Computed values

amorphous In-Ga-Zn oxide (In:Ga:Zn = 5:1:3), O atom (bonded to 2 In and 2 Zn; 3.38 Å from the defect) at interstitial H (charge +1; as a hydroxyl; nearest metals Ga at 2.4 Å, Zn at 2.5 Å, Zn at 2.6 Å, Zn at 3.1 Å and Ga at 3.2 Å) by HSE06 on r2SCAN geometries (remark: such values missed their lab check; a learned potential made the glass; includes a lasting rearrangement of the glass) → NQCC C_Q for ¹⁷O 2.76 MHz